Simulation summary

K3SbS4 in Cmc21, +2% biaxial strain in the (001) plane
functional: LDA
hole mass (harmonic mean over directions): 1.826 m_e

RbAlPBr in Cc, No. 9, (100) plane strained biaxially by +1%
functional: PBE+D3(BJ)
hole mass (harmonic mean over directions): 2.080 m_e
energy relative to the unstrained cell: 0.588 meV/atom
mean in-plane stress, positive in tension: 0.323 GPa